First-principles data

With r2SCAN, we obtain for BaPdIn4 [Pmma] an average QTAIM charge of Ba of 1.21 e, an average QTAIM charge of Pd of -0.92 e and an average QTAIM charge of In of -0.07 e.
With r²SCAN + SOC, we obtain for LiTlZnS2 [I-4m2] an energy separation of the spin-split valence bands of 0.00 meV, a spin-orbit-induced spin splitting in the conduction band of 310 meV and a conduction band spin splitting parameter α_c of 0.94 eV Å.
With r²SCAN+rVV10 shifted to the HSE06 gap, we obtain for BaSnOS [Pbcm] a direct absorption edge (α = 1 μm⁻¹) of 3.59 eV, a calculated absorption onset energy minus bandgap of 0.19 eV, a direct absorption edge (α = 10 μm⁻¹) of 3.68 eV, an α_dir(589 nm) of 0.00 per μm and a limiting efficiency of a 0.5-micrometre-thick solar cell based on the direct absorption spectrum of 1.0 %.
Calculations on Cs2PtVS4 [Fddd] with r²SCAN+rVV10 yield an enthalpy of formation of -1.11 eV per atom.